DFT results

[r2SCAN] Ba2ScTaS6 in R-3m: zz component of the Sc electric-field-gradient tensor in its principal axis system = -0.96 ×10²¹ V/m², η of the EFG at Sc = 0.00, Sc quadrupolar coupling magnitude = 5.12 MHz, highest pure quadrupole resonance frequency of scandium = 1.10 MHz
[r2SCAN] La4RuZn in C2/c: zz component of the Ru electric-field-gradient tensor in its principal axis system = -22.5 ×10²¹ V/m², η of the EFG at Ru = 0.34, Ru quadrupolar coupling magnitude = 251 MHz, highest pure quadrupole resonance frequency of ruthenium = 73.6 MHz, zz component of the Zn electric-field-gradient tensor in its principal axis system = 0.67 ×10²¹ V/m², η of the EFG at Zn = 0.89
[r²SCAN+rVV10] Tb7RhI12 in R-3: zz component of the Rh electric-field-gradient tensor in its principal axis system = -2.06 ×10²¹ V/m², η of the EFG at Rh = 0.00
[r²SCAN+rVV10] AgInSe2 in Pna2_1: zz component of the Ag electric-field-gradient tensor in its principal axis system = 1.68 ×10²¹ V/m², η of the EFG at Ag = 0.73, zz component of the In electric-field-gradient tensor in its principal axis system = -1.08 ×10²¹ V/m², η of the EFG at In = 0.58, In quadrupolar coupling magnitude = 20.2 MHz, highest pure quadrupole resonance frequency of indium = 3.27 MHz
[r2SCAN] Nb3Au in Pm-3n: zz component of the Nb electric-field-gradient tensor in its principal axis system = 7.13 ×10²¹ V/m², η of the EFG at Nb = 0.00, Nb quadrupolar coupling magnitude = 55.2 MHz, highest pure quadrupole resonance frequency of niobium = 9.20 MHz, zz component of the Au electric-field-gradient tensor in its principal axis system = 0.00 ×10²¹ V/m²
[r2SCAN] Sr3Mg9Zn2 in Immm: zz component of the Zn electric-field-gradient tensor in its principal axis system = 3.58 ×10²¹ V/m², η of the EFG at Zn = 0.10, Zn quadrupolar coupling magnitude = 10.6 MHz, highest pure quadrupole resonance frequency of zinc = 3.16 MHz
[r²SCAN+rVV10] Li2TlScCl6 in R-3: zz component of the Li electric-field-gradient tensor in its principal axis system = 0.006 ×10²¹ V/m², η of the EFG at Li = 0.00, Li quadrupolar coupling magnitude = 0.0060 MHz, highest pure quadrupole resonance frequency of lithium = 0.003 MHz, zz component of the Tl electric-field-gradient tensor in its principal axis system = -9.41 ×10²¹ V/m², η of the EFG at Tl = 0.00
[r²SCAN+rVV10] AgIn5Se8 in P-42m: zz component of the Ag electric-field-gradient tensor in its principal axis system = -0.60 ×10²¹ V/m², η of the EFG at Ag = 0.00